DFT results

When a (1 1 0)-oriented Ag1 Ba1 Pd1 Sr1 surface (space group F-43m) (film thickness 16.2 Å) is calculated with DFT (PBEsol), the electronic DOS in a window of about ±0.2 eV centered on the Fermi energy is 0.661 states/eV per atom.
We ran HSE06 hybrid DFT on a (0 1 0)-oriented Mg6 S1 Se5 surface (space group C2/m) (film thickness 5.7 Å) and found that its EA is 4.06 eV.
We ran r2SCAN meta-GGA on a (1 0 1)-oriented Al1 Cu1 Ga1 surface (space group P4/nmm) (film thickness 9.9 Å) and found that its average nearest-neighbor distance is 2.444 Å, its slab thickness between the outermost nuclei is 7.903 Å and its minimum distance between any two atoms is 2.410 Å.
In the lab, SnS (Pnma) shows an ionisation energy of 4.71 eV (single crystal, 300 K, XPS). When the (001) surface of SnS (space group P212121) (19.4 Å film) is calculated with MS0 (remark: doubtful: the cells may differ in a second way, such as a distortion that only some of them made, so their differences needn't come from the stated change), the ionization potential is 4.37 eV.
When neutral Hg on the Se site (Hg_{Se}) in Hg1 Na2 Se2 (space group I4/mmm) (25-atom supercell) is calculated with evGW0@r²SCAN, the calculated largest eigenvalue gap in the neighborhood of the Fermi level is 2.030 eV and the calculated E_gap (HOMO-LUMO) is 2.030 eV.
We ran DFT-LDA on Bi1 C8 Ga8 Ta15 (space group P3m1) and found that its electronic DOS in a window of about ±0.4 eV centered on the Fermi energy is 0.362 states/eV per atom.
We ran DFT-LDA on Cd4 Mg1 S5 (space group R3m) (remark: doubtful: it includes the strain energy of another functional's geometry) and found that its formation energy from the elements is -0.86 eV/atom.
We ran HSE06 hybrid DFT on As1 Cu1 In2 Te2 (space group I-4m2) and found that its calculated bandgap is 0.58 eV.
When the neutral O interstitial (O_{i}) in C1 Hf4 N4 Nb1 (space group Cm) (30-atom supercell) is calculated with r²SCAN+rVV10, the electronic DOS in a window of about ±0.4 eV centered on the Fermi energy is 0.248 states/eV per atom.
We ran BEEF-vdW on the (100) surface of GeS2 (space group Fdd2) (6.4 Å film) (remark: doubtful: it includes the strain energy of another functional's geometry) and found that its surface energy σ is 0.40 J/m2.
When a P dopant on an O site (P_{O}) (next to 1 O) in Lu1 O2 (space group C2/m) (1/16 substitution) is calculated with r2SCAN meta-GGA, the total spin moment per cell is 1 Bohr magnetons and the maximum spin magnetic moment on a single atom is 0.152 Bohr magnetons.
When the (10-10) surface of Ca3Pd2Ga3Ge (space group P-62m) (12.6 Å film) is calculated with DFT (PBEsol), the E_vac − EF is 2.91 eV.
When the (110) surface of HfZrMoZn (space group F-43m) (4.7 Å film) is calculated with optB88-vdW, the electronic DOS in a window of about ±0.2 eV centered on the Fermi energy is 1.327 states/eV per atom.
When a (10-10)-oriented S1 Sc1 surface (space group P63/mmc) (film thickness 12.3 Å) is calculated with HISS, the E_vac − EF is 3.35 eV.
We ran r2SCAN meta-GGA on a Cr dopant on a Mo site (Cr_{Mo}) in gamma-MoC (space group P-6m2) (1/18 substitution) and found that its electronic DOS in a window of about ±0.4 eV centered on the Fermi energy is 0.224 states/eV per atom.
We ran r2SCAN meta-GGA on a Mg dopant on an Al site (Mg_{Al}) (site 2 of 3) in Al6 In1 N7 (space group Imm2) (16.7% Mg doping) and found that its total spin moment per cell is 1 Bohr magnetons and its maximum spin magnetic moment on a single atom is 0.469 Bohr magnetons.
When a (1 0 0)-oriented Ge1 V7 surface (space group I4/mmm) (film thickness 10.5 Å) is calculated with vdW-DF2, the E_vac − EF is 4.77 eV.
We ran r2SCAN meta-GGA on a P dopant on a B site (P_{B}) (site 1 of 2) in B6 Cr1 Ta2 (space group P6/mmm) (1/24 substitution) and found that its unit cell dimension a is 3.082 Å, its lattice constant c is 9.789 Å, its avg. dopant–NN distance (3 neighbors) is 1.889 Å and its ΔV_atom/V_atom is 2.268 %.
We ran TASK on a (1 1 0)-oriented Ca1 Ir1 Y1 surface (space group F-43m) (film thickness 21.4 Å) and found that its calculated bandgap is 0.00 eV.
When a (1 1 0)-oriented Cu2 La3 Zn1 surface (space group P4/mmm) (film thickness 5.1 Å) is calculated with HISS (remark: doubtful: it includes the strain energy of another functional's geometry), the surface energy σ is 0.84 J/m2.
We ran r²SCAN+rVV10 on neutral Cu on the Pt site (Cu_{Pt}) in Al8 Cu1 Pt1 Rh2 (space group C222) (48-atom simulation cell, with respect to the elemental phases) and found that its defect formation energy is 1.49 eV.
When a P dopant on a N site (P_{N}) (next to 4 V and 2 W) in C1 N3 V2 W2 (space group Fmm2) (1/9 substitution) is calculated with HSE06 hybrid DFT, the electronic DOS in a window of about ±0.4 eV centered on the Fermi energy is 0.166 states/eV per atom.
We ran r2SCAN meta-GGA on a (1 1 0)-oriented Au1 Pd2 Sn4 surface (space group C2/m) (film thickness 3.7 Å) and found that its surface energy σ is 0.67 J/m2.
When NbRh (space group P2/m) is calculated with DFT (PBEsol), the minimum distance between any two atoms is 2.717 Å.